First-principles data

When the Fe-Rh-Pt compound Fe3Rh3Pt2 (Pmmm) is calculated with r2SCAN meta-GGA, the number of electrons in occupied 3d states per Fe atom is 6.4, the centroid of the occupied Fe 3d PDOS (EF = 0) is -3.72 eV, the number of electrons in occupied 4d states per Rh atom is 8.3, the centroid of the occupied Rh 4d PDOS (EF = 0) is -2.74 eV, the number of electrons in occupied 5d states per Pt atom is 8.9 and the centroid of the occupied Pt 5d PDOS (EF = 0) is -3.97 eV. When UAg2CeO2Se2 (P4mm) is calculated with r2SCAN meta-GGA, the number of electrons in occupied 4d states per Ag atom is 9.8, the centroid of the occupied Ag 4d PDOS (EF = 0) is -5.80 eV, the number of electrons in occupied 5d states per Ce atom is 1.3, the centroid of the occupied Ce 5d PDOS (EF = 0) is -5.61 eV, the number of electrons in occupied 4f states per Ce atom is 1.2 and the centroid of the occupied Ce 4f PDOS (EF = 0) is -0.99 eV. When C5H7CdCl2N3O3 (P-1) is calculated with r2SCAN+rVV10, the number of electrons in occupied 2p states per N atom is 3.4, the centre of gravity of the occupied N 2p states with respect to the top of the valence band is -5.36 eV, the number of electrons in occupied 1s states per H atom is 0.5, the centre of gravity of the occupied H 1s states with respect to the top of the valence band is -7.04 eV, the number of electrons in occupied 3p states per Cl atom is 5.7 and the centre of gravity of the occupied Cl 3p states with respect to the top of the valence band is -1.56 eV. When Sr6Sb3As (P21/c) is calculated with r2SCAN+rVV10, the number of electrons in occupied 5s states per Sb atom is 1.8, the centre of gravity of the occupied Sb 5s states with respect to the top of the valence band is -7.77 eV, the number of electrons in occupied 5p states per Sb atom is 4.9, the centre of gravity of the occupied Sb 5p states with respect to the top of the valence band is -0.86 eV, the number of electrons in occupied 4s states per As atom is 1.8 and the centre of gravity of the occupied As 4s states with respect to the top of the valence band is -9.20 eV. We ran r2SCAN+U on Na2CoPO4F (Pbcn) and found that its number of electrons in occupied 2p states per F atom is 5.8 and its centre of gravity of the occupied F 2p states with respect to the top of the valence band is -3.69 eV. We ran r2SCAN meta-GGA on Ti6C4Sb (Cmcm) and found that its number of electrons in occupied 3d states per Ti atom is 2.8, its centroid of the occupied Ti 3d PDOS (EF = 0) is -2.74 eV, its number of electrons in occupied 2p states per C atom is 3.4, its centroid of the occupied C 2p PDOS (EF = 0) is -3.36 eV, its number of electrons in occupied 5s states per Sb atom is 1.5 and its centroid of the occupied Sb 5s PDOS (EF = 0) is -10.70 eV. When cesium rubidium mercury fluoride (CsRb2HgF6) (P2_1/c) is calculated with r2SCAN meta-GGA, the number of electrons in occupied 5p states per Cs atom is 5.9, the centre of gravity of the occupied Cs 5p states with respect to the top of the valence band is -5.82 eV, the number of electrons in occupied 4p states per Rb atom is 6.0, the centre of gravity of the occupied Rb 4p states with respect to the top of the valence band is -8.21 eV, the number of electrons in occupied 5d states per Hg atom is 9.5 and the centre of gravity of the occupied Hg 5d states with respect to the top of the valence band is -5.09 eV. We ran r2SCAN meta-GGA on the La-Pd-Bi compound LaPd8Bi2 (Immm) and found that its number of electrons in occupied 5d states per La atom is 1.9, its centroid of the occupied La 5d PDOS (EF = 0) is -2.98 eV, its number of electrons in occupied 4f states per La atom is 0.2, its centroid of the occupied La 4f PDOS (EF = 0) is -2.24 eV, its number of electrons in occupied 4d states per Pd atom is 9.4 and its centroid of the occupied Pd 4d PDOS (EF = 0) is -2.70 eV. We ran r2SCAN meta-GGA on magnesium orthovanadate (Cmce) and found that its number of electrons in occupied 3d states per V atom is 2.9, its centre of gravity of the occupied V 3d states with respect to the top of the valence band is -3.10 eV, its number of electrons in occupied 2p states per O atom is 5.0 and its centre of gravity of the occupied O 2p states with respect to the top of the valence band is -2.07 eV. We ran r2SCAN meta-GGA on cesium silver mercury fluoride (Cs2AgHgF6) (I4/mmm) and found that its number of electrons in occupied 5p states per Cs atom is 6.0, its centre of gravity of the occupied Cs 5p states with respect to the top of the valence band is -6.40 eV, its number of electrons in occupied 4d states per Ag atom is 9.3, its centre of gravity of the occupied Ag 4d states with respect to the top of the valence band is -2.63 eV, its number of electrons in occupied 5d states per Hg atom is 9.8 and its centre of gravity of the occupied Hg 5d states with respect to the top of the valence band is -4.99 eV. We ran r2SCAN meta-GGA on LiGaSe2O8 (C2/m) and found that its number of electrons in occupied 4s states per Ga atom is 0.5, its centre of gravity of the occupied Ga 4s states with respect to the top of the valence band is -7.34 eV, its number of electrons in occupied 4p states per Ga atom is 0.8, its centre of gravity of the occupied Ga 4p states with respect to the top of the valence band is -5.49 eV, its number of electrons in occupied 4p states per Se atom is 1.4 and its centre of gravity of the occupied Se 4p states with respect to the top of the valence band is -5.69 eV. When Rb3HgGe2Br9 (P-3m1) is calculated with r2SCAN+rVV10, the number of electrons in occupied 4p states per Ge atom is 1.7, the number of electrons in occupied 4p states per Br atom is 5.5 and the centre of gravity of the occupied Br 4p states with respect to the top of the valence band is -2.62 eV. We ran r2SCAN+rVV10 on lanthanum bismuth sulfide (LaBiS3) (P2_1/c) and found that its number of electrons in occupied 3p states per S atom is 4.7 and its centre of gravity of the occupied S 3p states with respect to the top of the valence band is -2.15 eV. We ran r2SCAN meta-GGA on gold indium silicide (Au4In3Si) (Pmm2) and found that its number of electrons in occupied 3p states per Si atom is 2.7 and its centroid of the occupied Si 3p PDOS (EF = 0) is -3.71 eV. We ran r2SCAN meta-GGA on V3W3B8 (Pmm2) and found that its number of electrons in occupied 3d states per V atom is 3.9, its centroid of the occupied V 3d PDOS (EF = 0) is -3.08 eV, its number of electrons in occupied 5d states per W atom is 4.9, its centroid of the occupied W 5d PDOS (EF = 0) is -4.34 eV, its number of electrons in occupied 2p states per B atom is 2.6 and its centroid of the occupied B 2p PDOS (EF = 0) is -6.06 eV. We ran r2SCAN meta-GGA on the Ir-Pt-Ga compound IrPt2Ga8 (C2/m) and found that its number of electrons in occupied 5d states per Ir atom is 8.0, its centroid of the occupied Ir 5d PDOS (EF = 0) is -3.14 eV, its number of electrons in occupied 5d states per Pt atom is 8.9, its centroid of the occupied Pt 5d PDOS (EF = 0) is -4.13 eV, its number of electrons in occupied 4s states per Ga atom is 1.1 and its centroid of the occupied Ga 4s PDOS (EF = 0) is -6.48 eV. When the Ba-Sc-Zn compound BaScZn4 (P6/mmm) is calculated with r2SCAN meta-GGA, the number of electrons in occupied 5p states per Ba atom is 6.0, the centroid of the occupied Ba 5p PDOS (EF = 0) is -14.03 eV, the number of electrons in occupied 3d states per Sc atom is 2.3, the centroid of the occupied Sc 3d PDOS (EF = 0) is -1.60 eV, the number of electrons in occupied 3d states per Zn atom is 10 and the centroid of the occupied Zn 3d PDOS (EF = 0) is -7.22 eV. We ran r2SCAN+rVV10 on C8H20O4P2Se5 (P-1) and found that its number of electrons in occupied 2p states per O atom is 4.6, its centre of gravity of the occupied O 2p states with respect to the top of the valence band is -5.08 eV, its number of electrons in occupied 4p states per Se atom is 4.2 and its centre of gravity of the occupied Se 4p states with respect to the top of the valence band is -1.92 eV. We ran r2SCAN meta-GGA on the Ti-Pd-In compound TiPd5In2 (I4/mmm) and found that its number of electrons in occupied 3d states per Ti atom is 2.6, its centroid of the occupied Ti 3d PDOS (EF = 0) is -2.53 eV, its number of electrons in occupied 4d states per Pd atom is 9.3, its centroid of the occupied Pd 4d PDOS (EF = 0) is -3.36 eV, its number of electrons in occupied 5s states per In atom is 1.0 and its centroid of the occupied In 5s PDOS (EF = 0) is -6.75 eV. When the Fe-Pd-Cu compound FePd5Cu4 (P4/mmm) is calculated with r2SCAN meta-GGA, the number of electrons in occupied 3d states per Fe atom is 6.4, the centroid of the occupied Fe 3d PDOS (EF = 0) is -3.96 eV, the number of electrons in occupied 4d states per Pd atom is 9.5, the centroid of the occupied Pd 4d PDOS (EF = 0) is -2.84 eV, the number of electrons in occupied 3d states per Cu atom is 9.8 and the centroid of the occupied Cu 3d PDOS (EF = 0) is -2.07 eV. We ran r2SCAN meta-GGA on potassium lutetium fluoride (KLu3F10) (P6_3mc) and found that its number of electrons in occupied 3p states per K atom is 6.0, its centre of gravity of the occupied K 3p states with respect to the top of the valence band is -9.83 eV, its number of electrons in occupied 5d states per Lu atom is 1.0, its centre of gravity of the occupied Lu 5d states with respect to the top of the valence band is -2.91 eV, its number of electrons in occupied 4f states per Lu atom is 14 and its centre of gravity of the occupied Lu 4f states with respect to the top of the valence band is -0.37 eV. When nickel palladium antimonide (NiPdSb) (P4/nmm) is calculated with r2SCAN meta-GGA, the number of electrons in occupied 5p states per Sb atom is 3.4 and the centroid of the occupied Sb 5p PDOS (EF = 0) is -4.38 eV. We ran r2SCAN meta-GGA on Ca(AsF6)(BF4) (Pnma) and found that its number of electrons in occupied 2p states per B atom is 0.8, its centre of gravity of the occupied B 2p states with respect to the top of the valence band is -4.40 eV, its number of electrons in occupied 4s states per As atom is 0.6, its centre of gravity of the occupied As 4s states with respect to the top of the valence band is -8.82 eV, its number of electrons in occupied 4p states per As atom is 0.9 and its centre of gravity of the occupied As 4p states with respect to the top of the valence band is -5.05 eV. When cesium thorium bromide (CsThBr5) (C2/c) is calculated with r2SCAN+rVV10, the number of electrons in occupied 5p states per Cs atom is 6.0, the centre of gravity of the occupied Cs 5p states with respect to the top of the valence band is -6.54 eV, the number of electrons in occupied 6d states per Th atom is 2.1, the number of electrons in occupied 5f states per Th atom is 0.7, the centre of gravity of the occupied Th 5f states with respect to the top of the valence band is -0.82 eV and the number of electrons in occupied 4p states per Br atom is 5.4. We ran r2SCAN meta-GGA on GdCuSb2 (P4/nmm) and found that its number of electrons in occupied 5d states per Gd atom is 2.3, its centroid of the occupied Gd 5d PDOS (EF = 0) is -2.86 eV, its number of electrons in occupied 4f states per Gd atom is 7.1, its centroid of the occupied Gd 4f PDOS (EF = 0) is -5.67 eV, its number of electrons in occupied 3d states per Cu atom is 9.8 and its centroid of the occupied Cu 3d PDOS (EF = 0) is -3.18 eV. We ran r2SCAN meta-GGA on Cu2Hf4AsP (Pm) and found that its number of electrons in occupied 5d states per Hf atom is 3.2, its centroid of the occupied Hf 5d PDOS (EF = 0) is -2.30 eV, its number of electrons in occupied 3d states per Cu atom is 9.6, its centroid of the occupied Cu 3d PDOS (EF = 0) is -3.90 eV, its number of electrons in occupied 4s states per As atom is 1.5 and its centroid of the occupied As 4s PDOS (EF = 0) is -12.43 eV. We ran r2SCAN+U on RbPu2F8 (C2/m) and found that its number of electrons in occupied 4p states per Rb atom is 6.0, its centroid of the occupied Rb 4p PDOS (EF = 0) is -10.01 eV, its number of electrons in occupied 6d states per Pu atom is 1.0, its centroid of the occupied Pu 6d PDOS (EF = 0) is -6.12 eV, its number of electrons in occupied 5f states per Pu atom is 4.8 and its centroid of the occupied Pu 5f PDOS (EF = 0) is -2.27 eV. When C16H13Cl2FN2OS (P-1) is calculated with r2SCAN+rVV10, the number of electrons in occupied 2p states per N atom is 3.3, the centre of gravity of the occupied N 2p states with respect to the top of the valence band is -5.20 eV, the number of electrons in occupied 3p states per S atom is 3.8, the centre of gravity of the occupied S 3p states with respect to the top of the valence band is -3.23 eV, the number of electrons in occupied 3p states per Cl atom is 5.0 and the centre of gravity of the occupied Cl 3p states with respect to the top of the valence band is -3.84 eV. When lanthanum bismuth antimonide (LaBiSb) (Cmce) is calculated with r2SCAN+rVV10, the number of electrons in occupied 5d states per La atom is 2.1, the number of electrons in occupied 4f states per La atom is 0.2, the centroid of the occupied La 4f PDOS (EF = 0) is -1.12 eV, the number of electrons in occupied 6s states per Bi atom is 1.7, the centroid of the occupied Bi 6s PDOS (EF = 0) is -10.66 eV and the number of electrons in occupied 6p states per Bi atom is 3.2. We ran r2SCAN meta-GGA on the Nb-V-W compound Nb2V3W (R-3m) and found that its number of electrons in occupied 4d states per Nb atom is 4.2, its centroid of the occupied Nb 4d PDOS (EF = 0) is -1.57 eV, its number of electrons in occupied 3d states per V atom is 3.9, its centroid of the occupied V 3d PDOS (EF = 0) is -1.32 eV, its number of electrons in occupied 5d states per W atom is 5.1 and its centroid of the occupied W 5d PDOS (EF = 0) is -2.09 eV. We ran r2SCAN+U on AcCrP2O8 (P-3) and found that its number of electrons in occupied 3d states per Cr atom is 4.0, its centre of gravity of the occupied Cr 3d states with respect to the top of the valence band is -2.14 eV, its number of electrons in occupied 6d states per Ac atom is 1.0, its centre of gravity of the occupied Ac 6d states with respect to the top of the valence band is -3.62 eV, its number of electrons in occupied 5f states per Ac atom is 0.4 and its centre of gravity of the occupied Ac 5f states with respect to the top of the valence band is -3.16 eV. When Fe5P6TeO24 (P1) is calculated with r2SCAN+U, the number of electrons in occupied 5p states per Te atom is 1.6, the centre of gravity of the occupied Te 5p states with respect to the top of the valence band is -7.96 eV, the number of electrons in occupied 2p states per O atom is 5.1 and the centre of gravity of the occupied O 2p states with respect to the top of the valence band is -4.17 eV.